DFT results

The (100) surface of Nb2VN3 [Pmn21] (5.8 Å film) was studied in PET-MAD-S 1.6 (machine-learned potential), where its surface formation energy equals 3.19 J m-2.

The (11-20) surface of CdZnS2 [P3m1] (5.9 Å film) was studied in PBEsol, where its average nearest-neighbor distance ⟨d_NN⟩ equals 2.346 Å, its geometric slab thickness excluding atomic radii equals 4.519 Å and its closest atom–atom distance equals 2.242 Å.